We ran r2SCAN+U on NH4NaMnP2O7·3H2O [Cc] and found that its closest O–H contact distance is 0.97 Å, its closest N–H contact distance is 1.02 Å, its closest P–O contact distance is 1.51 Å, its closest Mn–O contact distance is 2.15 Å and its closest Na–O contact distance is 2.30 Å.
We ran r²SCAN on orthorhombic AuGa [Pnma] and found that its closest Au–Ga contact distance is 2.60 Å.
We ran r²SCAN on tetragonal Ti5VAu2 [P-4m2] and found that its nearest-neighbour Ti–Ti distance is 2.49 Å, its closest Ti–V contact distance is 2.54 Å and its closest Ti–Au contact distance is 2.81 Å.
We ran r2SCAN+rVV10 on rhombohedral Tl3Y3HfTe8 [R-3m] and found that its closest Hf–Te contact distance is 2.93 Å, its closest Y–Te contact distance is 3.06 Å and its closest Tl–Te contact distance is 3.40 Å.